DFT results

When tin sulfide (Sn4S5) in P2_13, No. 198 is calculated with r2SCAN+rVV10, the ρ is 4.32 g/cm³, the energy relative to competing phases is 104 meV per atom and the atomization energy per atom is 3.67 eV per atom. We ran r2SCAN, from the optical spectrum on Na3CaSi8 in P-4m2 and found that its intraband plasma frequency is 4.28 eV. When the (10-10) GeNSc2 surface in P6_3/mmc, No. 194 is calculated with r²SCAN, the electron work function is 3.2 eV. We ran r²SCAN on NaTaO2 in P63/mmc and found that its formation enthalpy is -2.4 eV per atom. When lanthanum molybdenum carbide (La3MoC3) in P6_3/m, No. 176 is calculated with r²SCAN, the B0 is 79 GPa. We ran a learned potential, on a structure that the potential relaxed and DFT didn't on sodium gallium germanide (NaGa2Ge2) in P-3m1, No. 164 and found that its volume after relaxation with a machine-learning interatomic potential instead of DFT is 22.14 Å^3/atom, its energy of formation ΔEf from a machine-learned interatomic potential at the geometry optimized with that potential rather than DFT is -0.032 eV per atom and its energy relative to competing phases from a machine-learning potential, on a geometry optimized with the potential but not with DFT is 101 meV per atom. We ran r²SCAN on tantalum iron boride (TaFeB3) in Cmcm, No. 63 and found that its elastic shear modulus is 213 GPa and its Young's modulus of elasticity is 505 GPa. When rubidium zinc indium phosphide (RbZnIn2P3) in Ama2, No. 40 (temperature: 300) is calculated with HSE, the maximum directional lattice thermal conductivity κ_lat at T = 300 K (BTE with HSE06 force constants) is 1.54 W m⁻¹ K⁻¹, the Tr(κL)/3 of the isotope-pure crystal at 300 K from the phonon Boltzmann equation with HSE06 is 1.27 W m⁻¹ K⁻¹, the relative weight of four-phonon processes in the scattering of heat-conducting phonons at 300 K with the HSE06 hybrid functional is 21 %, the MFP below which phonons contribute 50% of κ_lat at 300 K (HSE06, BTE) is 5.3 nm, the lattice contribution to the a-axis thermal conductivity at 300 K (HSE06 + BTE) is 1.54 W m⁻¹ K⁻¹ and the BTE-calculated LTC along the b axis at 300 K using HSE06 is 1.09 W m⁻¹ K⁻¹. We ran HSE on barium cadmium titanium oxide (BaCdTi2O6) in Fm-3m, No. 225 (remark: without LO-TO splitting) and found that its maximum zone-center phonon frequency (no LO-TO splitting) is 839 cm⁻¹. When AsGe5HgSbSi2 in C2, No. 5 is calculated with Meep, on r2SCAN with the gap of HSE06, the wire-grid polarizer extinction ratio at 365 nm is 37.4 dB and the wire-grid transmittance T at λ = 365 nm is 61 %. We ran r2SCAN+rVV10 on cesium praseodymium cobalt sulfide (CsPrCoS3) in Cmcm, No. 63 and found that its elastic shear modulus is 15 GPa and its Young's modulus of elasticity is 40 GPa. When Tl3VSe4 in Pnma is calculated with HSE, the theoretical direct gap Eg^dir is 2.19 eV and the theoretical band gap in the presence of spin-orbit coupling is 2.11 eV. We ran r²SCAN on intermetallic Ti3MnFe8Ga4 in P4mm, No. 99 and found that its theoretical band gap Eg is 0.0 eV. When indium(II) sulfide in Pnnm, No. 58 is calculated with r²SCAN, the ρ is 4.44 g/cm³. As measured, it has a density of 5.18 g/cm³. When AgAsCuP3 in P2_1/c, No. 14 is calculated with r2SCAN+rVV10, the elastic shear modulus is 27 GPa and the Young's modulus of elasticity is 70 GPa. When TaWCuAl5 in Pmm2 is calculated with r²SCAN, the B0 is 155 GPa. We ran HSE06+D3 on PbBi2O4 in R-3m and found that its theoretical direct gap Eg^dir is 2.95 eV, its ρ is 8.58 g/cm³ and its energy relative to competing phases is 160 meV per atom. We ran r²SCAN on Al2WN3 in I4/mmm and found that its average volume per atom is 9 Å^3/atom. We ran HSE on mercury hafnium vanadium oxide (HgHfV2O8) in I-4, No. 82 (temperature: 300) and found that its κL along c at 300 K (HSE06, phonon BTE) is 1.94 W m⁻¹ K⁻¹. When Sn3Te2Se in Cm is calculated with r2SCAN+rVV10, the elastic shear modulus is 23 GPa and the Young's modulus of elasticity is 57 GPa. We ran r2SCANh on AcScO3 in R-3c and found that its theoretical band gap Eg is 5.5 eV. When the (100) BC2ClF12OS surface in P1, No. 1 is calculated with r2SCAN+D4, the surface energy γ is 0.1 J/m2. We ran HSE06+D3 on uzonite (tetraarsenic pentasulfide) and found that its theoretical band gap Eg is 2.4 eV. We ran r2SCAN, with a core hole on lithium aluminum niobium oxide (Li2AlNbO4) in P6_3/mmc, No. 194 (element: O) and found that its average O 1s core-electron binding energy (CEBE) in the core-hole approach is 530.88 eV and its range of O 1s core-level binding energies across sites is 0.14 eV. We ran r²SCAN on Li2NiIr2Zn in Amm2 and found that its elastic shear modulus is 57 GPa and its Young's modulus of elasticity is 152 GPa. We ran r²SCAN on strontium disilicide in P6_3/mmc, No. 194 and found that its magnetic moment is 0.0 μB per atom. We ran r²SCAN on the (210) lutetium dodecaboride surface in Fm-3m, No. 225 and found that its surface energy γ is 2.9 J/m2. We ran r²SCAN on FePtSb6 in Pn-3 and found that its ρ is 8.28 g/cm³, its energy relative to competing phases is -16 meV per atom and its atomization energy per atom is 3.42 eV per atom. When O3RaSi in Pnma, No. 62 is calculated with r²SCAN, the average volume per atom is 17 Å^3/atom. We ran time-dependent r2SCAN on thallium chromium vanadium sulfide (TlCr3V2S8) in Cm, No. 8 and found that its position of the main maximum of −Im(1/ε) in TD-DFT is 21.9 eV. When the (401) N2Si2Sn surface in Cmc2_1, No. 36 is calculated with r²SCAN (remark: may be polar), the surface energy γ is 1.7 J/m2. We ran r²SCAN on Chevrel-phase MgMo3Se4 in P-1, No. 2 and found that its B0 is 59 GPa.